Calculations on Ta5Ru (space group C2/m) with r2SCAN+rVV10 (remark: doubtful: it includes the strain energy of another functional's geometry) yield an enthalpy of formation of -0.22 eV atom⁻¹. With PET-OMat-S+D3(BJ) (machine-learned potential), we obtain for Zn5HgSe6 (space group P1) an enthalpy of formation of -0.46 eV atom⁻¹. With DFT-LDA, we obtain for Rb2LiLuCl6 (space group Fm-3m) (remark: doubtful: it includes the strain energy of another functional's geometry) an enthalpy of formation of -2.28 eV atom⁻¹. With PET-OMAD-S (machine-learned potential), we obtain for Ti5V3N2 (space group I4/mmm) an enthalpy of formation of -0.74 eV atom⁻¹. With GGA-PBEsol, we obtain for Sc2Se (space group P63/mmc) an enthalpy of formation of -1.03 eV atom⁻¹. With MACE-MPA-0 (machine-learned potential), we obtain for Sr3Zn2Ga (space group P-3m1) an enthalpy of formation of -0.26 eV atom⁻¹. Calculations on YSc4In2N7 (space group C2/m) with HSE yield an enthalpy of formation of -1.35 eV atom⁻¹. With HSE, we obtain for Sc3Pd12In (space group P4/mmm) an enthalpy of formation of -0.94 eV atom⁻¹.